Simulation summary

MnZn$_3$N [No. 123] / GGA-PBEsol / density of states within about 0.4 eV of the Fermi level: 0.412 states/eV per atom / spin polarisation near the Fermi level: -24.24 % / highest zone-centre vibration of the computed cell: 684.4 cm⁻¹ / largest spin moment on one atom: 2.632 μB
MnCoNi$_3$ [No. 8] / r²SCAN / density of states within about 0.4 eV of the Fermi level: 0.933 states/eV per atom / spin polarisation near the Fermi level: -65.33 % / highest zone-centre vibration of the computed cell: 399.4 cm⁻¹ / largest spin moment on one atom: 3.535 μB
SnGe$_2$Sb$_2$Te$_6$ [No. 160], under an applied pressure of 6 GPa / MS-PBEl / density of states within about 0.4 eV of the Fermi level: 0.287 states/eV per atom
YScGe$_2$ [No. 6] / vdW-DF2 / density of states within about 0.4 eV of the Fermi level: 0.608 states/eV per atom / energy of mixing from ScGe and YGe in the Cmcm structure: 27.39 meV/atom